First-principles data

Ag3V4S8 in Cm
functional: DFT (r2SCAN)
asymptotic Curie temperature: 699 K

AgZnF4 in No. 14
functional: DFT (r2SCAN)
asymptotic Curie temperature: -22 K

KLiAgF6 in C2
functional: DFT (r2SCAN)
asymptotic Curie temperature: -0.68 K

Ba2CrO4 in No. 14
functional: r²SCAN+U
asymptotic Curie temperature: -1.9 K